Crystal; Symmetry; Case; Method; Remark; Result
SrZn2Al2; -; (100) film, about 8 Å thick (on the ordered crystal's own axes), with Ga for the outermost Al; DFT-r2SCAN; doubtful; N(E) within ~0.2 eV of E_F 0.434 states/eV per atom
Mn3Ru2CoAs3; Amm2; (010) surface, 22.0 Å film; DFT-PBEsol; -; "N(E) within ~0.2 eV of E_F 0.673 states/eV per atom; spin polarization near the Fermi level -29.58 %; largest local magnetic moment (spin contribution) 3.590 μB"